Computed values

- Zr2AgCuSi4 (P-4m2), uniaxial strain ∥ [110]: -0.5%: DFT (PBEsol) mean lateral strain ε_lat 0.123 %